First-principles data

| Compound | System | Functional | Remark | log10 of the equilibrium fractional coverage of the molecular (non-dissociated) precursor state at 250 °C, ignoring its reactions |
|---|---|---|---|---|
| a-HfO$_2$ with a surface OH coverage of 6.7 per nm² | tris(methylcyclopentadienyl)yttrium adsorbed on a full inhibitor layer of aniline (bound by aniline + OH* → C6H6N* + H2O; 4.2 per nm²), 1.19 nm² cell, gas at 10 Pa | transition-state theory on r²SCAN+rVV10 | not checked against measurements; one patch of a glass that a learned potential made; with estimated vibrations | -6.8 |